PBEsol (partly with r2SCAN force constants) + T-matrix predicts that interstitial B in wurtzite AlN (P63mc) (charge +1) (remark: not checked against measurements; the defect's scattering is probably a little low; a charged defect's resonance can depend on the cell's size) has a frequency of the lowest phonon-scattering resonance, sharp or broad, determined from scattering phase shifts of 5.0 THz.